{"formula": "free-standing HfO₂(111) (rhombohedral R3 parent phase, thickness of 2 cation layers)", "case": "indexed using lattice constants 5.1 × 5.1 × 5.1 Å, uncoated, each face named for its polarity prior to relaxation", "xc": "r2SCAN+rVV10", "remark": "not checked against measurements; the film left that phase as it relaxed, and what it became depends on the search", "spacing between cation layers 1 and 2 (counted from the polarization's positive face) [Å]": 2.825}
{"formula": "freestanding (011)-oriented ZrO₂ thin film 8 cation layers thick, cut from the ferroelectric orthorhombic Pca2_1 phase", "case": "biaxially strained by +3%, positive and negative faces capped with OH⁻ and H⁺ respectively, 1 of each per 40 Å² cell, polar axis [001]", "xc": "r2SCAN+rVV10", "remark": "not checked against measurements", "spacing between cation layers 1 and 2 (counted from the polarization's positive face) [Å]": 1.324, "spacing between cation layers 2 and 3 (counted from the polarization's positive face) [Å]": 1.978, "spacing between cation layers 3 and 4 (counted from the polarization's positive face) [Å]": 1.670, "spacing between cation layers 4 and 5 (counted from the polarization's positive face) [Å]": 1.836, "spacing between cation layers 5 and 6 (counted from the polarization's positive face) [Å]": 1.672, "spacing between cation layers 6 and 7 (counted from the polarization's positive face) [Å]": 1.891}
{"formula": "isolated slab with 2 metal-atom layers built from bulk P42/nmc Hf₀.₅Zr₀.₅O₂ in the (101) orientation", "case": "indexed with a = 3.6 Å, b = 3.6 Å, c = 5.2 Å, alternating Hf/Zr layers, no adsorbates", "xc": "r2SCAN+rVV10", "remark": "not checked against measurements", "spacing between cation layers 1 and 2 (counted from the face with the higher vacuum level) [Å]": 2.831}